Calculated properties

Compound & Symmetry & System & Theory & Result \\
\hline
Al$_3$V$_3$N$_8$ & #174 & - & DFT-PBEsol & unit cell dimension a 8.025 angstrom; unit-cell edge length c 3.114 angstrom; crystallographic density D$_x$ 3.307 g/cm3; mean distance to the closest neighbouring atom 1.776 angstrom \\
ZrHf$_2$Si$_2$Ge & #65 & pressurized to 15 GPa & DFT-PBE & unit cell dimension a 3.834 angstrom; length of lattice vector b 4.520 angstrom; unit-cell edge length c 11.35 angstrom; crystallographic density D$_x$ 9.744 g/cm3; mean distance to the closest neighbouring atom 2.675 angstrom; average nearest-neighbor distance at the 12-coordinate Hf site 2.869 angstrom \\